DD-PBE0 on r²SCAN+rVV10 geometries run on rutile TiO2 supercell (8 formula units) with 4 Zr substituting for Ti, single stress-free SQS cell, Cm (remark: not checked against measurements; its symmetry isn't settled) finished: calculated VBM–CBM gap = 3.76 eV
TASK run on epsilon-SnCu3 (space group Pmmn, No. 59), a < b setting (remark: not checked against measurements) finished: Fermi surface area (both spin channels included) = 31.3 Å⁻², Fermi velocity averaged over the Fermi surface = 11.8 ×10⁵ m/s, N(E_F) = 0.237 states/(eV atom)
binary-encounter-Bethe (BEB) theory on Hartree-Fock orbitals with an ωB97M-V threshold run on gaseous SiH2FI, name: fluoroiodosilane (remark: not checked against measurements) finished: electron-impact total ionization cross section (TICS) at 12 eV = 0.632 Å², electron-impact total ionization cross section (TICS) at 15 eV = 1.99 Å², electron-impact total ionization cross section (TICS) at 20 eV = 4.10 Å², electron-impact total ionization cross section (TICS) at 30 eV = 6.97 Å², electron-impact total ionization cross section (TICS) at 50 eV = 8.95 Å², electron-impact total ionization cross section (TICS) at 70 eV = 9.18 Å²
r²SCAN+rVV10 run on uncovered (110) face of molybdenum, Cl atom (bonded to Si, and to Mo of the surface; one of 2 alike) of intact adsorbed Si(nPr)Cl3, adsorbed at an areal density of 0.89/nm² (remark: at best metastable, as a reacted form is lower) finished: bond length d(Cl-Si) = 2.08 Å, Cl–Mo bond length to the surface = 2.73 Å, z − z(top heavy atom of the adsorbate-free surface) = 2.8 Å
binary-encounter-Bethe (BEB) theory on Hartree-Fock orbitals with an ωB97M-V threshold run on gaseous TeMe(SH), name: methyl(sulfanyl)tellurium (remark: not checked against measurements) finished: peak total electron-impact ionisation cross-section = 12.3 Å², E(σ_max) for electron-impact ionization = 59 eV
r²SCAN-D4//ωB97X-D3(BJ) run on electron-induced dipolar dissociation of gaseous Zr(SH)4 into Zr(SH)3⁺ and SH⁻ (remark: not checked against measurements) finished: reaction threshold energy from thermochemistry at 0 K = 8.51 eV
PBEsol ΔSCF on r²SCAN+rVV10 geometries run on clean RuAl(110) slab, I atom (in I3Ti; bonded to Ti, and to 2 Ru of the surface; one of 2 alike) of reacted TiI4 (split into I3Ti (on Al and Ru) and I (on Al and Ru)), adsorbed at an areal density of 1.00/nm² (remark: not checked against measurements; other products may be lower) finished: core-level I 3d5/2 binding-energy shift (relative to I bonded to Ti in gaseous titanium tetraiodide, after adding the adsorbate-free surface's work function) = -1.54 eV
one-shot HSE06 on r²SCAN+rVV10 orbitals and geometries run on slab model of the monoclinic HfO2 (-111) surface (P21/c, free-standing, 5 cation layers), p(2×1) cell, clean slab (remark: not checked against measurements; the k-mesh can miss a band edge) finished: mean electron affinity χ of the two faces, referenced to the bulk conduction band minimum = 2.27 eV
HSE run on Ge_In with added H near the a-HfO2/a-In2O3 interface, 3.1 Å deep in a-In2O3, measured from interface 1 (remark: one site in one model) finished: total spin magnetization in charge state +2 = 0.00 μB
HSE06 on r²SCAN geometries run on amorphous In-Zn oxide (In:Zn = 1:1), Zn atom (bonded to 5 O at 1.93 to 2.13 Å), defect-free, quenched sample 3 (remark: such values missed their lab check; a learned potential made the glass) finished: ⁶⁷Zn C_Q = 9.8 MHz
r²SCAN with semicore states run on amorphous oxide with a metal composition of In:Ga:Zn = 1:1:2, O atom (bonded to 1 In, 1 Ga and 2 Zn at 1.86 to 2.13 Å), defect-free, melt-quenched sample 4 (remark: such values missed their lab check; a learned potential made the glass) finished: nuclear quadrupole coupling constant C_Q of ¹⁷O = 3.68 MHz
B3LYP-D4/C-PCM with no outer waters run on [IrCl4(H2O)2] dissolved in water, S = 1/2 state in an octahedral environment finished: highest vibrational wavenumber in the harmonic approximation = 3756 cm^-1
HSE06+rVV10 on r²SCAN+rVV10 geometries run on one zinc atom on an unsupported 1H-phase MoSe2 monolayer with one selenium vacancy on the upper side (remark: the same calculation in r2SCAN+rVV10 missed its lab check) finished: binding energy at the most stable site, relative to the free atom (positive = bound) = 1.62 eV, transition-state energy for penetration relative to the free atom = 2.34 eV, lowest-energy-site energy with respect to an adatom on the pristine monolayer = -1.39 eV, saddle-point energy for permeation through the sheet, relative to an adatom on the pristine sheet = 2.57 eV
r²SCAN run on β-Ga2O3 (space group C2/m), Al on Ga's site next to interstitial H, charge +1, at a 6-fold site of Ga, Cs symmetry, local vibrational mode: the highest of 2, mainly a stretch of O-H finished: change in harmonic wavenumber upon deuteration at the defect's H site = -984.8 cm^-1, ratio of harmonic wavenumbers before and after replacing the H atom in the defect with deuterium = 1.375, harmonic isotopic shift on replacing ¹⁶O with ¹⁸O at a site 0.97 Å from the defect's H = -11.2 cm^-1
r²SCAN + transition-state theory run on oxygen vacancy in 3:2:1 amorphous In-Ga-Zn oxide (In:Ga:Zn cation ratio), sample #8, 174 atoms (remark: a learned potential made the glass; not checked against measurements) finished: Arrhenius activation energy of the defect diffusivity (q = +2, 100–400 °C) = 1.27 eV, Arrhenius pre-exponential of the diffusivity as log10(D_0 in cm²/s), q = +2, T = 100–400 °C = -1.8
r²SCAN run on polar orthorhombic (Pca21) Hf0.5Zr0.5O2 with Gd on 6.25% of the cation sites and F on 3.12% of the anion sites, stress-free, one quasi-random Hf15Zr15Gd2O62F2 cell, uniform polarization reversal with the polar and spacer layers swapping roles (remark: not checked against measurements) finished: energy barrier for polarization reversal = 69.5 meV per formula unit, ΔE between final and initial polarization states, E_final − E_initial, with dopants kept on their original sites = 34.6 meV per formula unit, P_s = ΔP/2 along the c axis = 48.8 μC/cm2